First-principles data

According to DFT (r2SCAN), the Rb₄IrO₄ (100) surface in I4/m (12.2 Å slab) (remark: not the ground state) has an ionization potential (IP) of 1.40 eV. According to r2SCAN-L, Si substituting for Ge in FrAlGe in P4/nmm (1 in 8) (remark: doubtful) has a D(E) averaged from about 0.4 eV below to about 0.4 eV above E_F of 0.160 states/eV per atom.